Calculated properties

Calculations on Ca7Ta16PoO48 (Pm) with r2SCANh yield a magnetic moment per atom of 0.0 μB per atom.

Calculations on Ho3Pt2 (P4/mbm) with r2SCAN (remark: 4f moments left out) yield a magnetic moment per atom of 0.0 μB per atom.

Calculations on ordered Li2SrGe0.8Si0.2O4 (P1) with r2SCAN yield a magnetic moment per atom of 0.0 μB per atom.

With r2SCAN, we obtain for ordered TiTa0.5Nb0.5C2 (I-4m2) a magnetic moment per atom of 0.0 μB per atom.

Calculations on Zr4SnC3 (P63/mmc) with r2SCAN yield a magnetic moment per atom of 0.0 μB per atom.

With r2SCAN+rVV10, we obtain for ordered TiRu2Sn0.5Si0.5 (I4_1/amd) a magnetic moment per atom of 0.0 μB per atom.

Calculations on MgHgSe2 (R-3m) with r2SCAN yield a magnetic moment per atom of 0.0 μB per atom.

With r2SCAN, we obtain for Hf4In2C3 (P-3m1) a magnetic moment per atom of 0.0 μB per atom.

With r2SCAN, we obtain for HfPtSn (F-43m) a magnetic moment per atom of 0.0 μB per atom.

With r2SCAN, we obtain for Zr3Ir (P4/mmm) a magnetic moment per atom of 0.0 μB per atom.

Calculations on Li23Nb8O32 (Cm) with r2SCAN (remark: the magnetic order is undecided) yield a magnetic moment per atom of 0.0 μB per atom.

With HSE06, we obtain for In4P3N9 (P2_1) a magnetic moment per atom of 0.0 μB per atom.